crystal  system  method  remark  Ti 2p3/2 core-level binding energy (CLBE, Fermi-level reference, aligned to one measured peak) [eV]
clean (001)-oriented C54 TiSi2 surface  surface Ti atom (bonded to 10 Si; 2.1 Å below the surface's top heavy atom; one of 4 alike)  PBEsol ΔSCF on r²SCAN+rVV10 geometries  its lab check passed, but had no case like this; the thin slab distorts; the surface is metastable, as it has a lower form; its calibration, in a metal, may not carry over  453.67
bare, unpassivated (100) TiN  surface Ti atom (bonded to H and 5 N; 0.1 Å below the adsorbate-free surface's top heavy atom; one of 2 alike) beside intact adsorbed Si2H6, coverage 0.86 per nm²  r²SCAN ΔSCF on r²SCAN+rVV10 geometries  its lab check passed, but had no case like this; its calibration, in a metal, may not carry over  454.81